Calculated properties

DFT (r2SCAN) gives Ga2BiSbS4 (P2) (remark: doubtful: the cell and its end members may not have kept one structure) an energy of mixing from GaBiS2 and GaSbS2 in the P2/c structure of -1.836 meV/atom.